DFT results

When Na5CuO2Te (P4/mmm) is calculated with DFT-HSE06, the formation energy is -1.14 eV per atom.
We ran DFT-PBEsol on Cs3 Cu1 P1 Rb2 Sb1 (R3m, No. 160) and found that its formation energy is -0.30 eV per atom.
When In5GaN3As3 (Cm) is calculated with DFT-PBEsol, the formation energy is 0.02 eV per atom.
We ran OFR2 on Cr1 N2 Ti1 W2 (P4mm, No. 99) and found that its formation energy is -0.76 eV per atom.